C8H12S4 (P-1) | HSE06+D3(BJ) | calculated band-gap energy 2.71 eV